crystal & space group & system & method & remark & result \\
\hline
monoclinic Ta$_{2}$Te$_{2}$Se & C2/m, #12 & isolated sheet, 1 layer & SOGGA & doubtful: it includes the strain energy of another functional's geometry & formation energy -0.46 eV per atom \\
tetragonal Co$_{5}$Pt$_{3}$Pd$_{2}$ & P4/mmm, #123 & gold on the cobalt site (AuCo) (next to 4 Co, 4 Pd and 4 Pt), 20% Au & r²SCAN+rVV10 & - & density of states within about 0.4 eV of the Fermi level 0.793 states/eV per atom; spin polarisation near the Fermi level -62.70 %; net spin moment of the cell 9.897 μB; largest spin moment on one atom 2.191 μB \\